First-principles data

| formula | space group | system | theory | result |
|---|---|---|---|---|
| Nb8V | No. 139 | - | GFN1-xTB (tight binding) | lowest Γ-point phonon frequency excluding acoustic modes (imaginary reported as negative) 70.73 1/cm |
| CdHg2Zn2Se5 | No. 160 | - | PET-OMAD-S (machine-learned potential) | lowest Γ-point phonon frequency excluding acoustic modes (imaginary reported as negative) 19.38 1/cm |
| MoAl2 | No. 63 | - | DFT (PBEsol) | lowest Γ-point phonon frequency excluding acoustic modes (imaginary reported as negative) 159.2 1/cm |
| Ni2Cu3Al3 | No. 189 | - | DFT (PBEsol) | lowest Γ-point phonon frequency excluding acoustic modes (imaginary reported as negative) 85.42 1/cm; ρ_ab (phonon-limited, 300 K) 7.723 uOhm cm; phonon resistivity ρ_ph parallel to c at T = 300 K 7.598 uOhm cm; dimensionless electron–phonon coupling λ_el-ph 0.216; electron MFP at 300 K 16.68 nm |
| BeZn3Te4 | No. 115 | - | r2SCAN+D3(BJ) | lowest Γ-point phonon frequency excluding acoustic modes (imaginary reported as negative) 50.70 1/cm; mean electronic dielectric constant ε_∞ 7.584; direction-averaged n(0) 2.754; birefringence (n_e − n_o) 0.006 |
| Ag5Al | No. 123 | P = 6 GPa | HISS | lowest Γ-point phonon frequency excluding acoustic modes (imaginary reported as negative) 66.56 1/cm |
| TiGaSi | No. 63 | +2.4% (001) biaxial strain | DFT (r2SCAN) | lowest Γ-point phonon frequency excluding acoustic modes (imaginary reported as negative) 100.5 1/cm |
| V9Ti2Re | Cmmm | - | PET-OMat-S (machine-learned potential) | lowest Γ-point phonon frequency excluding acoustic modes (imaginary reported as negative) 122.9 1/cm |
| MgPtCuGa | F-43m | - | DFT (PBEsol) | lowest Γ-point phonon frequency excluding acoustic modes (imaginary reported as negative) 94.07 1/cm |
| MgCd3S4 | No. 215 | -2.4% (001) biaxial strain, out-of-plane dimension fixed | DFT (r2SCAN) | lowest Γ-point phonon frequency excluding acoustic modes (imaginary reported as negative) 46.57 1/cm |
| famatinite-type Cu3AsSe4 | - | - | DFT (PBEsol) | lowest Γ-point phonon frequency excluding acoustic modes (imaginary reported as negative) 61.52 1/cm |
| Ga5P4Sb | No. 160 | P = 4.5 GPa | DFT (r2SCAN) | lowest Γ-point phonon frequency excluding acoustic modes (imaginary reported as negative) 41.01 1/cm |